ferroelectric orthorhombic HfO2, yttrium on the hafnium site, charge 0, spin 1/2, about C1 symmetry, nucleus: O with 3 Hf at 2.05 to 2.15 Å, 2.71 Å from the atom with the most spin by HSE06 (remark: a lower, rearranged state exists; the defect's images may have set the spin's place; the electron may be partly the host's own) => net p-electron spin within the atom's projector augmented-wave sphere 0.033 electrons